| Compound | Case | Method | Remark | Result |
|---|---|---|---|---|
| free-standing 2H-WSe$_{2}$ monolayer containing Ti_W beside V_Se | - | rev-vdW-DF2 | such values missed their lab check | acceptor ionization energy (0/-) 0.57 eV; (0/-) charge transition level below the CBM 1.03 eV; vacuum-referenced (0/-1) charge transition level -4.75 eV; (-/2-) charge transition level above the VBM 1.35 eV; (-/2-) charge transition level below the CBM 0.25 eV; vacuum-referenced (-1/-2) charge transition level -3.97 eV |
| gas-phase ion-pair formation e⁻ + TeH(SMe) → Te(SMe)⁺ + H⁻ + e⁻ | - | ωB97M-V//ωB97X-D3(BJ) | not checked against measurements; a ground state's spin is unsure | reaction threshold energy from thermochemistry at 0 K 9.98 eV |
| Ti(0001) with one top-layer Ti atom replaced by P | - | RPBE on rescaled rev-vdW-DF2 geometries | the same calculation in rev-vdW-DF2 missed its lab check on pure metals; magnetic, but relaxed without spin | ΔE$_{sub}$ (P from PH$_{3}$(g) − 3/2 H$_{2}$(g), Ti to Ti(s)) -2.54 eV; impurity segregation energy, E(this site) − E(same site type 4.5 Å deep) -0.93 eV |
| amorphous In-Ga-Zn oxide (In:Ga:Zn = 4:1:1) | Zn atom (bonded to 4 O; 2.96 Å from the defect) at an O vacancy holding one H (charge +1; as H on metal; the missing O was bonded to 3 In and 1 Zn; nearest metals In at 2.0 Å, In at 2.2 Å, Zn at 2.3 Å, In at 2.4 Å and Zn at 3.2 Å) | HSE06 on r2SCAN geometries | such values missed their lab check; a learned potential made the glass | C_Q(⁶⁷Zn) -15.4 MHz |
| Σ59 (7-13)[11-2] symmetric tilt grain boundary in rock-salt TaC | - | RPBE | not checked against measurements | GBE (grain boundary energy) 2.148 J/m² |
| Si | Ga–Fe defect pair (Ga$_{\mathrm{Si}}$–Fe$_{\mathrm{i}}$), charge 0, spin 3/2, about C3v symmetry, nucleus: Si with 3 Si at 2.35 to 2.39 Å, 1 Ga at 2.44 Å and 1 Fe at 2.69 Å, 2.69 Å from the atom with the most spin, mean of 3 alike | HSE06 hybrid DFT | - | spin density integrated over the atom's Voronoi cell 0.015 electrons; integrated s spin density inside the atomic PAW sphere 0.003 electrons; p-orbital spin population in the atom's PAW sphere 0.005 electrons; d-projected spin magnetization within the atom's PAW sphere 0.001 electrons |
| pyridine adsorbed on fluorinated rutile TiO2(110), with 5.2 terminal F and 5.2 bridging F per nm² | coverage 0.87 × 10¹⁴ cm⁻², molecular state | r2SCAN+rVV10 | the surface is metastable, as it has a lower form | E$_{def}$,surf 1.20 eV; adsorbate distortion energy 0.04 eV; adsorbate-slab interaction energy, excluding deformation energies -1.99 eV; ΔE$_{c}$,nl on adsorption (nonlocal dispersion term) -0.34 eV |
| wurtzite AlN with Mg on 25% of the cation sites and Zr on 25% of the cation sites | stress-free, one quasi-random Al24Mg12Zr12N48 cell, lowest unconstrained path found for polarization reversal in 48 formula units | r2SCAN+rVV10 | - | V‡ per cation site 23.10 Å3; saddle-point c/a ratio 1.273; computed VBM–CBM gap (at the transition state) 1.31 eV |